Sc₂MnGeC (P4/mmm); DFT-r2SCAN; R(450 nm) 46 %; R(550 nm) 44 %; R(633 nm) 45 %; R(650 nm) 46 %
CaNpS₃ (Pnma); DFT-r2SCAN; shortest Np–S bond length 2.71 Å; shortest Ca–S bond length 2.82 Å
Hf₂Ni₂InBi (I-42d); DFT-r2SCAN; E_f -0.5 eV atom⁻¹
Ti₄Co₃Zn (Pmmm); DFT-r2SCAN; imaginary part of the interband dielectric function at 0.5 eV 73; imaginary part of the interband dielectric function at 0.75 eV 34; imaginary part of the interband dielectric function at 1 eV 23; imaginary part of the interband dielectric function at 1.25 eV 19; imaginary part of the interband dielectric function at 1.5 eV 18; imaginary part of the interband dielectric function at 2 eV 19